Calculated properties

SOGGA11 predicts that monoclinic C₁₀H₆O₆ in No. 15 (pressure: 4.5 GPa) has an orientationally averaged effective hole mass (harmonic average) of 2.140 mₑ.

GGA-PBEsol predicts that monoclinic KAuTeSe₂ in No. 15 has an orientationally averaged effective hole mass (harmonic average) of 0.452 mₑ, an arithmetic mean of the Voigt and Reuss shear moduli of 7.95 GPa, a Hill-averaged Young's modulus of 21.16 GPa, a Hill-averaged Poisson ratio of 0.331 and an aggregate compressional wave velocity V_P of 2.285 km s⁻¹.

r²SCAN+D3(BJ) gives Sn2S3Se in P-1 (-1.2% biaxial strain in the (001) plane) (remark: doubtful) an orientationally averaged effective hole mass (harmonic average) of 1.879 mₑ.

GLLB-SC gives Ga3BP4 in I-42m (at 6 GPa) an orientationally averaged effective hole mass (harmonic average) of 0.281 mₑ.